According to r2SCAN meta-GGA, the (111) facet of BaGa2B2O7 in Cmcm has a surface energy of 1.06 J/m^2.

According to r2SCAN meta-GGA, a neutral O vacancy in ScIrO4 in P2/c (O-rich) has a defect formation energy of 3.04 eV.